gas-phase reaction NbF5(NCMe) → NbF5 + MeCN, NCMe: acetonitrile by PBE0-D3(BJ) -> Nb-N bond length to the leaving ligand in the reactant 2.326 angstrom, total Wiberg-Mayer bond index to the leaving ligand 0.30, relaxed bond force constant k_relaxed for the bond that dissociates 88 N/m, Bader charge of the leaving ligand in the reactant 0.09 e, electronic dissociation energy to frozen fragments 115 kJ/mol
gas-phase reaction NbF4(NEtMe) → NbF4 + NEtMe by PBE0-D3(BJ) -> Nb-N bond length to the leaving ligand in the reactant 1.907 angstrom, total Wiberg-Mayer bond index to the leaving ligand 1.17, relaxed bond force constant k_relaxed for the bond that dissociates 404 N/m, Bader charge of the leaving ligand in the reactant -0.30 e, electronic dissociation energy to frozen fragments 399 kJ/mol